First-principles data

| crystal | symmetry | system | method | result |
|---|---|---|---|---|
| zircon-type ScAsO4 | I41/amd | point defect Mo_{As} | DD-RSH-CAM | trap level Et − Ev (0/+) 4.98 eV; donor ionization energy (0/+) 2.70 eV |
| Si | - | As_{Si}–As_{Si} | hybrid DFT (HSE06) | trap level Et − Ev (+/2+) 0.56 eV; trap depth Ec − Et (+/2+) 0.58 eV; trap level Et − Ev (0/+) 0.85 eV; donor ionization energy (0/+) 0.30 eV |